Y3PdPt2In3 (space group P-62m) by DFT (r2SCAN) -> superconducting temperature at other mu star (0.10) 3.9 K, superconducting temperature at other mu star (0.16) 1.9 K
Pd2B (space group Pnnm) by DFT (r2SCAN) -> superconducting temperature at other mu star (0.10) 0.15 K, superconducting temperature at other mu star (0.16) 0.00 K